DFT results

* Ti in P63/mmc, Ar trapped at a vacancy, vacancies in equilibrium, under 1 bar of Ar, if no compound forms: r2SCAN+rVV10 on rescaled r2SCAN geometries (remark: not checked against measurements) log₁₀ solubility of Ar (Ar/host atomic ratio) at 100 °C -83.6, log₁₀ solubility of Ar (Ar/host atomic ratio) at 400 °C -48.6, log₁₀ solubility of Ar (Ar/host atomic ratio) at 800 °C -32.3
* tungsten mononitride in Pm-3m, Ar interstitial, Ar on the N site with that N pushed off-site, p(Ar) = 1 bar, provided no compound forms: r2SCAN (remark: not checked against measurements; the lowest interstitial has a host atom off its site, which may take a high barrier to reach; in the undisturbed crystal it would dissolve less, bind to vacancies much more strongly and perhaps move faster; the small cell strains the interstitial, raising its energy) log₁₀ solubility of Ar (Ar/host atomic ratio) at 100 °C -130.3, log₁₀ solubility of Ar (Ar/host atomic ratio) at 400 °C -75.0, log₁₀ solubility of Ar (Ar/host atomic ratio) at 800 °C -49.3